Calculated properties

DFT-PBEsol run on Na2ClF (space group P4/mmm) (remark: doubtful: the cell and its end members may not have kept one structure) finished: energy of mixing from NaCl and NaF in the Fm-3m structure = 126.4 meV/atom
DFT-PBEsol run on Na₄ClF₃ (space group No. 221) (remark: doubtful: the cell and its end members may not have kept one structure) finished: energy of mixing from NaCl and NaF in the Fm-3m structure = 119.4 meV/atom
DFT-PBE run on Na₄Cl₃F (space group No. 221) (remark: doubtful: the cell and its end members may not have kept one structure) finished: energy of mixing from NaCl and NaF in the Fm-3m structure = 76.44 meV/atom